GGA-PBE gives Cd3S2Se in No. 156 an E_form of -0.64 eV per atom.
GGA-PBEsol predicts that Zr4CoHg in No. 97 has an E_form of -0.18 eV per atom.
MACE-MPA-0+D3(BJ) (machine-learned potential) predicts that CuAsPCl in No. 156 has an E_form of -0.21 eV per atom.
GGA-PBEsol predicts that LiAlTaP3 in No. 40 has an E_form of -0.32 eV per atom.